Calculated properties

Task: estimate the r²SCAN result for CuLiMgO₄Si in Pc, No. 7.
Answer: volume 10.6 Å³ per atom

Q: What does HSE give for GaGe2Si15Te2 in P-3m1?
A: The calculated VBM–CBM gap is 0.00 eV.